Simulation summary

Q: What does ωB97M-V//ωB97X-D3(BJ) give for gaseous MoCl5(py) (name: pentachloro(pyridine)molybdenum)?
A: The molybdenum 4d content of the orbital vacated by vertical electron removal is 61 %, the chlorine 3p content of the orbital vacated by vertical electron removal is 36 % and the √⟨r²⟩ of the orbital emptied upon vertical ionization is 1.7 Å.